r2SCAN+rVV10 run on bare monoclinic HfO2(001), surface Hf atom (bonded to 6 O; 0.9 Å below the adsorbate-free surface's top heavy atom) beside reacted AlMe2(OiPr) (split into C4H10AlO (on Hf and O) and CH3 (on Hf)), coverage 0.95 per nm² (remark: the surface is metastable, as it has a lower form; other products may be lower) finished: distance from Hf to its nearest bonded O neighbour = 1.98 Å, length of the longest hafnium–oxygen bond = 2.26 Å